DFT results

With r2SCAN+rVV10//rev-vdW-DF2, we obtain for the reaction Rh(cod)(Cp)* + O* → Rh(cyclo[CCHCHCHCH])(cod)* + OH* on Rh(211) precovered with 7.9 O per nm² (1.78 nm² cell, cod: 1,5-cyclooctadiene) (remark: the same calculation in rev-vdW-DF2 missed its lab check on clean surfaces' barriers; the surface itself rearranges; the layer rearranges into a higher form than its reference, and a lower one may exist; an adsorbate's ring lies on the surface, and has nearly left its metal; the slab's lower magnetic state isn't used) an energy barrier measured from the isolated adsorbed reactants of 1.13 eV.
Calculations on the reaction Ir(MeCp)(cod)* + O* → Ir(cyclo[C(CH2)CHCHCHCH])(cod)* + OH* on Ir(111) precovered with 7.4 O per nm² (1.61 nm² cell, cod: 1,5-cyclooctadiene) with optB88-vdW//rev-vdW-DF2 (remark: the same calculation in rev-vdW-DF2 missed its lab check on clean surfaces' barriers; includes a transfer of charge that depends on the cell, and is probably overstated; the barrier may be too high, as the path starts above the reactants' lowest state) yield an energy barrier measured from the isolated adsorbed reactants of 1.05 eV.
Calculations on the reaction CoH(PF3)4* + H* → Co(PF3)4* + H2* on Si-terminated CoSi2(111) precovered with 8.1 H per nm² (1.49 nm² cell) with rev-vdW-DF2 (remark: this method missed its lab check on clean surfaces' barriers; the layer has a lower arrangement that the search missed; further bonds break past the saddle) yield an energy barrier measured from the isolated adsorbed reactants of 1.14 eV.
Calculations on the step BH3* + F* → BH2* + HF* on Mo(321) with a preadsorbed F coverage of 10.8 nm⁻² (in-plane cell area 1.11 nm²) with RPBE//rev-vdW-DF2 (remark: the layer rearranges into a higher form than its reference, and a lower one may exist) yield an energy barrier measured from the isolated adsorbed reactants of 1.15 eV.
With optB88-vdW//rev-vdW-DF2, we obtain for the step CH3OH* + O* → CH3O* + OH* on Ru(10-15) with a preadsorbed O coverage of 8.9 nm⁻² (in-plane cell area 1.35 nm²) (remark: the same calculation in rev-vdW-DF2 missed its lab check on clean surfaces' barriers; the layer rearranges into a higher form than its reference, and a lower one may exist; the search may have missed a lower arrangement of the layer; a lower minimum lies just before the saddle; the top lies below the separated reactants or products) an energy barrier measured from the isolated adsorbed reactants of -0.11 eV.
Calculations on the reaction Ta(N(CH3)2)5(NH)* + H* → Ta(N(CH3)2)4(NH)* + HN(CH3)2* on N-terminated ε-TaN(10-11) with r2SCAN+rVV10//rev-vdW-DF2 (remark: the same calculation in rev-vdW-DF2 missed its lab check) yield an energy barrier measured from the isolated adsorbed reactants of 1.95 eV.
With r2SCAN+rVV10//rev-vdW-DF2, we obtain for the ZrCpCl3 + Al(CH3)2Cl → ZrCpCl2 + Al(CH3)2Cl2 reaction on Al-terminated ZrAl3(110) in the D0_23 structure, all species adsorbed (remark: the same calculation in rev-vdW-DF2 missed its lab check; further bonds break past the saddle) an energy barrier measured from the isolated adsorbed reactants of 0.99 eV.
Calculations on the reaction Ni(Me-amd)2* + H* → Ni(Me-amd)* + HMe-amd* on Ni/Si-terminated NiSi(111) precovered with 2.6 H per nm² (1.54 nm² cell, HMe-amd: N,N'-dimethylacetamidine, Me-amd: N,N'-dimethylacetamidinate) with rev-vdW-DF2 (remark: this method missed its lab check on clean surfaces' barriers; the layer rearranges into a higher form than its reference, and a lower one may exist) yield an energy barrier measured from the isolated adsorbed reactants of 1.14 eV.
Calculations on the reaction Pt(MeCp)(CH3)3* + H* → Pt(MeCp)(CH3)2* + CH4* on Pt(111) with RPBE//rev-vdW-DF2 yield an energy barrier measured from the isolated adsorbed reactants of 1.39 eV.
Calculations on the surface step Nb(CH3)3Cl2* + Si* → Nb(CH3)3Cl* + SiCl* on the Si-terminated NbSi2(10-12) surface carrying 13.7 preadsorbed Si per nm² (in-plane cell area 1.53 nm²) with r2SCAN+rVV10//rev-vdW-DF2 (remark: the same calculation in rev-vdW-DF2 missed its lab check on clean surfaces' barriers; an adsorbed state may be short-lived; a ligand has nearly left the adsorbed molecule; the surface itself rearranges; the layer has a lower arrangement that the search missed) yield an energy barrier measured from the isolated adsorbed reactants of 0.92 eV.
Calculations on the step RuCl4* + H* → RuCl3* + HCl* on Al-terminated RuAl(100) at a pre-existing H coverage of 16.7 per nm² (in-plane cell area 1.07 nm²) with r2SCAN+rVV10//rev-vdW-DF2 (remark: the same calculation in rev-vdW-DF2 missed its lab check on clean surfaces' barriers; the layer rearranges into a higher form than its reference, and a lower one may exist; it may split as it lands; the barrier may be too high, as the path starts above the reactants' lowest state; only an estimate, as no saddle converged; further bonds break past the saddle) yield an energy barrier measured from the isolated adsorbed reactants of 4.63 eV.
With RPBE//rev-vdW-DF2, we obtain for the reaction TiCl4* + Al* → TiCl3* + AlCl* on Al-terminated γ-TiAl(110) precovered with 17.5 Al per nm² (1.37 nm² cell) (remark: the barrier may be too low, as DFT didn't follow the whole path; DFT didn't follow the whole path) an energy barrier measured from the isolated adsorbed reactants of 0.10 eV.
With RPBE//rev-vdW-DF2, we obtain for the surface reaction MoBr4(ads) + SiCl3(ads) → MoBr3(ads) + SiBrCl3(ads) on Si-terminated Mo5Si3(110) (remark: the path's real top is probably higher; only an estimate, as no saddle converged) an energy barrier measured from the isolated adsorbed reactants of 0.51 eV.
Calculations on the reaction SiH4* + I* → SiH3* + HI* on Si-terminated Mo3Si(110) precovered with 5.9 I per nm² (1.35 nm² cell) with optB88-vdW//rev-vdW-DF2 (remark: the same calculation in rev-vdW-DF2 missed its lab check on clean surfaces' barriers) yield an energy barrier measured from the isolated adsorbed reactants of 1.21 eV.
Calculations on the reaction HfNF2* + H* → HfNF* + HF* on Hf/N-terminated HfN(100) with optB88-vdW//rev-vdW-DF2 (remark: the same calculation in rev-vdW-DF2 missed its lab check; freeing the products takes more than this barrier; the path's real top is probably higher; a lower minimum lies just before the saddle; only an estimate, as no saddle converged; a reactant or product has no intact minimum) yield an energy barrier measured from the isolated adsorbed reactants of 2.72 eV.
With r2SCAN+rVV10//rev-vdW-DF2, we obtain for Ni(tmeda)Cl2* + Al(CH3)2Cl* → Ni(tmeda)Cl* + Al(CH3)2Cl2* on Ni2Al3(10-11) (Al-terminated) (tmeda: tetramethylethylenediamine) (remark: the same calculation in rev-vdW-DF2 missed its lab check; only an estimate, as no saddle converged; further bonds break past the saddle) an energy barrier measured from the isolated adsorbed reactants of 0.40 eV.
Calculations on the reaction CuH* + H* → Cu* + H2* on Al/Cu-terminated θ-CuAl2(101) with optB88-vdW//rev-vdW-DF2 (remark: the same calculation in rev-vdW-DF2 missed its lab check; the saddle is only one stage's, and another may be higher; DFT didn't follow the whole path) yield an energy barrier measured from the isolated adsorbed reactants of 1.07 eV.
Calculations on the reaction Al(CH3)2* + CoCl2* → Al(CH3)2Cl* + CoCl* on Co(0001) with rev-vdW-DF2 (remark: this method missed its lab check; the path may rise further; only an estimate, as no saddle converged; a reactant or product has no intact minimum; further bonds break past the saddle) yield an energy barrier measured from the isolated adsorbed reactants of 0.26 eV.
Calculations on the surface step Si3H8* + Br* → SiH3SiH2SiH2* + HBr* on the Si-terminated (112) surface of tetragonal WSi2 with 6.4 pre-adsorbed Br per nm² (in-plane cell area 1.24 nm²) with r2SCAN+rVV10//rev-vdW-DF2 (remark: the same calculation in rev-vdW-DF2 missed its lab check on clean surfaces' barriers; the surface itself rearranges; the layer rearranges into a higher form than its reference, and a lower one may exist; the layer has a lower arrangement that the search missed; the barrier may be too high, as the path starts above the reactants' lowest state) yield an energy barrier measured from the isolated adsorbed reactants of 2.49 eV.
With optB88-vdW//rev-vdW-DF2, we obtain for the reaction H2O* + O* → 2 OH* on Al/Co-terminated CoAl(110) precovered with 6.6 AlCl per nm² (in-plane cell area 0.91 nm²) (remark: the same calculation in rev-vdW-DF2 missed its lab check on clean surfaces' barriers; an adsorbed state may be short-lived) an energy barrier measured from the isolated adsorbed reactants of 0.19 eV.
With RPBE//rev-vdW-DF2, we obtain for the reaction H2O* + O* → 2 OH* on Si-terminated HfSi(210) (axes b < c < a) an energy barrier measured from the isolated adsorbed reactants of 0.55 eV.
Calculations on the reaction Cu(hfac)(cod)* + H* → Cu(cod)* + Hhfac* on Al/Cu-terminated η2-CuAl(001) (axes b < c < a) (Hhfac: hexafluoroacetylacetone (enol), cod: 1,5-cyclooctadiene, hfac: hexafluoroacetylacetonate) with optB88-vdW//rev-vdW-DF2 (remark: the same calculation in rev-vdW-DF2 missed its lab check; an adsorbed state has a lower form, perhaps behind a barrier; a lower path, on which other bonds change too, may exist; the path's real top is probably higher; probably too high; only an estimate, as no saddle converged) yield an energy barrier measured from the isolated adsorbed reactants of 1.42 eV.
Calculations on the reaction NH* + O* → OH* + N* on Si/Ti-terminated Ti5Si3(0001) with RPBE//rev-vdW-DF2 (remark: the program warned about an electronic state; an adsorbed atom has sunk below the surface; a much lower path may exist) yield an energy barrier measured from the isolated adsorbed reactants of 2.96 eV.
With r2SCAN+rVV10//rev-vdW-DF2, we obtain for the reaction Sc(acac)3* + H* → Sc(acac)2* + Hacac* on Sc/Si-terminated ScSi(010) (axes c < a < b) (Hacac: acetylacetone (enol), acac: acetylacetonate) (remark: the same calculation in rev-vdW-DF2 missed its lab check) an energy barrier measured from the isolated adsorbed reactants of 2.81 eV.